Simulation summary

[r²SCAN on HSE06 geometries] Al1 N1, Ga substitutional on Al adjacent to a Hf substitutional on Al (GaAl–HfAl), charge 0, spin 1/2, about C1 symmetry, nucleus: Al with 4 N at 1.87 to 1.89 Å, 3.27 Å from the atom with the most spin (remark: the isotropic part lacks core polarization): isotropic ²⁷Al HFCC = 34.7 MHz, ²⁷Al dipolar hyperfine coupling b (A_∥ = a_iso + 2b) = 1.55 MHz